Task: estimate the vdW-DF2 result for LaIrGe2Si (I4mm).
Answer: mean density of states in a window of roughly ±0.2 eV centred on E$_{F}$ 0.338 states/eV per atom

Q: What does GGA-PBEsol give for a Ru-for-Nb substitution (7-fold site) in Nb$_{5}$Se$_{4}$ (#87) (1/15 substitution)?
A: The mean density of states in a window of roughly ±0.4 eV centred on E$_{F}$ is 0.571 states/eV per atom.

Task: estimate the r²SCAN result for a neutral Pd vacancy (site 4 of 4) in BiPd$_{9}$V$_{2}$ (#123) (24 atoms/cell) (remark: doubtful).
Answer: mean density of states in a window of roughly ±0.4 eV centred on E$_{F}$ 0.782 states/eV per atom, spin polarization ratio near the Fermi energy 51.19 % and net spin magnetization integrated over the cell 7.259 Bohr magnetons

Q: What does HSE give for a neutral Hf vacancy (site 1 of 3) in Hf6C5 (R-3m) (33-atom cell)?
A: The mean density of states in a window of roughly ±0.4 eV centred on E$_{F}$ is 0.259 states/eV per atom.

Task: estimate the GGA-PBEsol result for a Sb-for-Se substitution in CuNa$_{4}$KO$_{2}$Se (#123) (1/4 substitution).
Answer: substitutional energy 2.86 eV

Task: estimate the r²SCAN result for the (11-20) surface of GaAl4N2As3 (R3m) (7.3 Å film).
Answer: ⟨d$_{NN}$⟩ 2.119 Å, film thickness measured between the outermost atomic centers 7.002 Å and minimum atomic pair distance r$_{min}$ 1.804 Å

Q: What does vdW-DF3-opt1 give for Fe substituting for Ir in HfIrRhSn (I-4m2) (12.5% Fe) (remark: doubtful: the average over energy may be far from the value at the Fermi level itself, and can even change the other way)?
A: The mean density of states in a window of roughly ±0.4 eV centred on E$_{F}$ is 0.409 states/eV per atom.

Q: What does r²SCAN give for a neutral vanadium vacancy (site 1 of 2) in Na$_{2}$SVO$_{4}$F$_{3}$ (#2) (44 atoms/cell)?
A: The net spin magnetization integrated over the cell is 3 Bohr magnetons and the largest atomic spin magnetic moment is 0.846 Bohr magnetons.

Q: What does r2SCAN-L give for a Co-for-Mo substitution in molybdic anhydride-II (1/8 substitution)?
A: The net spin magnetization integrated over the cell is 3 Bohr magnetons and the largest atomic spin magnetic moment is 0.979 Bohr magnetons.

Task: estimate the SCAN result for Ga$_{4}$Rh(001) surface (#114) (slab thickness = 13.0 Å).
Answer: mean density of states in a window of roughly ±0.2 eV centred on E$_{F}$ 0.270 states/eV per atom

Task: estimate the HSE result for neutral antisite Pt on the Rh sublattice in PtRhIr$_{2}$ (#123) (32 atoms per supercell, pure elements as reference) (remark: doubtful: it includes the strain energy of another functional's geometry).
Answer: E$_{f}$ 0.24 eV

Task: estimate the HSE result for Sn$_{2}$Zn$_{2}$LaMg$_{2}$(11$\bar{2}$0) surface (#166) (slab thickness = 11.7 Å) (remark: doubtful).
Answer: mean density of states in a window of roughly ±0.2 eV centred on E$_{F}$ 0.333 states/eV per atom